DFT results

Within GAM, the Pb_In defect in InGa2AlP4 (space group P3m1, No. 156) (1/4 substitution) is found to have a calculated widest DOS gap near the Fermi level EF of 0.666 eV and a calculated energy gap between occupied and unoccupied states of 0.000 eV. The neutral Tl_Sn defect in TlSnCl3 (space group R-3, No. 148) (cell size N_atoms = 30) was studied in HSE06, where its calculated widest DOS gap near the Fermi level EF equals 1.463 eV, its calculated energy gap between occupied and unoccupied states equals 0.695 eV, its total spin moment per cell equals 0.999 Bohr magnetons and its maximum atom-resolved spin moment equals 0.350 Bohr magnetons. Within HSE06, the S_Te defect (3-fold site) in Mo3Te4 (space group R-3, No. 148) (1/16 substitution) is found to have a calculated widest DOS gap near the Fermi level EF of 1.072 eV and a calculated energy gap between occupied and unoccupied states of 0.102 eV. In experiments on undoped Mo3Te4 (hR15, R-3), the band gap is 0 eV (a metal, no gap). Within HISS, Hg substituting for Cu in BaCu2O2 (space group I41/amd) (1 in 12) is found to have a calculated widest DOS gap near the Fermi level EF of 1.345 eV, a calculated energy gap between occupied and unoccupied states of 1.345 eV, a total spin moment per cell of 1 Bohr magnetons and a maximum atom-resolved spin moment of 0.210 Bohr magnetons. Sb substituting for O in Si2N2O (space group Cmc21) (8.33% Sb) was studied in sX-LDA, where its calculated widest DOS gap near the Fermi level EF equals 2.678 eV, its calculated energy gap between occupied and unoccupied states equals 1.637 eV, its total spin moment per cell equals 1 Bohr magnetons and its maximum atom-resolved spin moment equals 0.619 Bohr magnetons. 2H-MoS2 (space group P63/mmc) was studied in DD-RSH-CAM, where its calculated widest DOS gap near the Fermi level EF equals 1.443 eV and its calculated energy gap between occupied and unoccupied states equals 1.443 eV. Within HSE06, LaPtSbO6 (space group P312, No. 149) is found to have a calculated widest DOS gap near the Fermi level EF of 4.159 eV and a calculated energy gap between occupied and unoccupied states of 4.159 eV. The Sb_Se defect (next to 2 Mg and 2 Zn) in Mg3Zn3S4Se2 (space group Cm, No. 8) (1/6 substitution) was studied in GW (G0W0 from r2SCAN), where its calculated widest DOS gap near the Fermi level EF equals 1.480 eV and its calculated energy gap between occupied and unoccupied states equals 1.480 eV. The neutral Vac_O defect (next to 2 B) in Ba2PbB6O12 (space group R-3, No. 148) (cell size N_atoms = 42) was studied in DD-PBE0, where its calculated widest DOS gap near the Fermi level EF equals 6.287 eV and its calculated energy gap between occupied and unoccupied states equals 6.287 eV. Rb2NiAs2 (space group Cmcm, No. 63) was studied in r2SCAN+rVV10, where its calculated widest DOS gap near the Fermi level EF equals 0.448 eV and its calculated energy gap between occupied and unoccupied states equals 0.448 eV. MgSb4Te7 (space group P-3m1) was studied in r2SCAN+D3(BJ), where its calculated widest DOS gap near the Fermi level EF equals 0.451 eV and its calculated energy gap between occupied and unoccupied states equals 0.451 eV. The Sb_Bi defect in Bi2O2Te (space group I4/mmm, No. 139) (x_Sb = 10%) was studied in HISS+SOC (remark: doubtful: this method may have relaxed the cell to another structure than the given one), where its calculated widest DOS gap near the Fermi level EF equals 0.701 eV and its calculated energy gap between occupied and unoccupied states equals 0.701 eV. BiAt (space group C2/m) was studied in rev-vdW-DF2, where its calculated widest DOS gap near the Fermi level EF equals 0.270 eV and its calculated energy gap between occupied and unoccupied states equals 0.270 eV. Within HISS, the neutral Vac_Se defect (next to 2 Au) in SrAuBiSe3 (space group P2_1/m, No. 11) (cell size N_atoms = 24) is found to have a calculated widest DOS gap near the Fermi level EF of 1.162 eV and a calculated energy gap between occupied and unoccupied states of 1.162 eV. Within DD-r2SCANH, the P_As defect in B3As2Sb (space group I-4m2, No. 119) (1/10 substitution) is found to have a calculated widest DOS gap near the Fermi level EF of 1.413 eV and a calculated energy gap between occupied and unoccupied states of 1.413 eV. zinc-blende InP (space group F-43m) was studied in DD-RSH-CAM, where its calculated widest DOS gap near the Fermi level EF equals 1.323 eV and its calculated energy gap between occupied and unoccupied states equals 1.323 eV. As measured, InP (F-43m) has a band gap of 1.35 eV (sphalerite, at Γ). Within PBEsol+D3(BJ), In2Al3BAs6 (space group Cm, No. 8) is found to have a calculated widest DOS gap near the Fermi level EF of 0.524 eV and a calculated energy gap between occupied and unoccupied states of 0.524 eV. Sb substituting for Sn in SnS2 (space group I-42d) (1 in 10) was studied in DD-r2SCANH (remark: doubtful), where its calculated widest DOS gap near the Fermi level EF equals 1.491 eV. In the lab, undoped SnS2 (phase not stated) shows a band gap of 2.18 eV (bulk). Within PBEsol, the Pb_Zr defect in ZrGeO4 (space group C2/c, No. 15) (1/4 substitution) (remark: doubtful: it relaxed to a cell whose proportions differ from the given one's by over 8%) is found to have a calculated widest DOS gap near the Fermi level EF of 1.751 eV and a calculated energy gap between occupied and unoccupied states of 1.751 eV. Al substituting for Cd (site 4 of 4) in MgCd2S3 (space group P3m1) (1 in 12) was studied in PBEsol, where its calculated widest DOS gap near the Fermi level EF equals 1.244 eV and its calculated energy gap between occupied and unoccupied states equals 0.000 eV. The Pd_Si defect (6-fold site) in cubic Si3N4 (x_Pd = 4.17%) was studied in SOGGA, where its calculated widest DOS gap near the Fermi level EF equals 2.758 eV and its calculated energy gap between occupied and unoccupied states equals 2.758 eV. In experiments on undoped Si3N4 (c (cubic), Fd-3m), the band gap is 4.8 eV. SnGe5SeTe5 (space group Pm, No. 6) was studied in PBEsol, where its calculated widest DOS gap near the Fermi level EF equals 0.365 eV and its calculated energy gap between occupied and unoccupied states equals 0.365 eV. Within r2SCAN, the neutral Vac_Al defect (site 1 of 2) in ScAlN2 (space group P2/m, No. 10) (cell size N_atoms = 48) is found to have a calculated widest DOS gap near the Fermi level EF of 1.399 eV and a calculated energy gap between occupied and unoccupied states of 0.000 eV. Within HSE06, the F_O defect (next to 1 Al and 1 Si) in Ca3Al3Si2SbO14 (space group P321, No. 150) (1/42 substitution) is found to have a calculated widest DOS gap near the Fermi level EF of 3.496 eV, a calculated energy gap between occupied and unoccupied states of 1.491 eV, a total spin moment per cell of 1 Bohr magnetons and a maximum atom-resolved spin moment of 0.174 Bohr magnetons. Li2SO4 (space group Cmcm) was studied in r2SCANh, where its calculated widest DOS gap near the Fermi level EF equals 8.054 eV and its calculated energy gap between occupied and unoccupied states equals 8.054 eV. Within HSE06, Bi substituting for Sb (site 8 of 8) in InGa7Sb8 (space group Cm) (1 in 24) is found to have a calculated widest DOS gap near the Fermi level EF of 0.350 eV and a calculated energy gap between occupied and unoccupied states of 0.350 eV. Within HSE06, the neutral Vac_Fr defect in FrAgS (space group Cmcm, No. 63) (cell size N_atoms = 24) is found to have a calculated widest DOS gap near the Fermi level EF of 2.745 eV and a calculated energy gap between occupied and unoccupied states of 0.000 eV. The P_O defect (site 1 of 2) in NaMn3O6 (space group C2/m, No. 12) (1/18 substitution) was studied in PBEsol, where its calculated widest DOS gap near the Fermi level EF equals 0.481 eV and its calculated energy gap between occupied and unoccupied states equals 0.000 eV. Na2PbI4 (space group Cmmm, No. 65) was studied in HSE12s, where its calculated widest DOS gap near the Fermi level EF equals 3.539 eV and its calculated energy gap between occupied and unoccupied states equals 3.539 eV. Within HSE06, the Cl_O defect in GaPOS3 (space group P1, No. 1) (x_Cl = 25%) is found to have a calculated widest DOS gap near the Fermi level EF of 1.379 eV, a calculated energy gap between occupied and unoccupied states of 1.379 eV, a total spin moment per cell of 1 Bohr magnetons and a maximum atom-resolved spin moment of 0.258 Bohr magnetons. Within PBE0-1/3, Lu2ZnO4 (space group C2/m, No. 12) is found to have a calculated widest DOS gap near the Fermi level EF of 5.931 eV and a calculated energy gap between occupied and unoccupied states of 5.931 eV. Within HSE06, the neutral Vac_Se defect (site 3 of 3) in a sheet of Hf2Pt2S3Se5 (cell size N_atoms = 36) is found to have a calculated widest DOS gap near the Fermi level EF of 0.863 eV and a calculated energy gap between occupied and unoccupied states of 0.650 eV.